Computed values

crystal & space group & method & formation energy from the elements [eV per atom] \\
\hline
tetragonal SrLa$_{2}$S$_{2}$F$_{4}$ & I4/mmm & GGA-PBEsol & -3.4 \\